Computed values

1. (110) HgCdS2 surface [#33], terminated by HgS over HgS, from the bulk band edges: HSE06 ionization potential 5.94 eV